r2SCAN meta-GGA run on BaPb3-type yttrium trialuminide finished: cell volume per atom = 19.4 Å³/atom
r²SCAN+rVV10 run on Cu₃SbTe₄(102) surface (space group #121) finished: surface energy γ = 0.42 J m-2
DD-RSH-CAM with spin-orbit coupling run on Zn₅In₄Ga₄S₁₇ (space group #82) finished: theoretical bandgap difference (lowest direct − fundamental, DD-RSH-CAM) = 0.00 eV
r2SCAN meta-GGA run on Rb2KBiO3 (space group P213), (221) surface finished: surface energy γ = 0.32 J m-2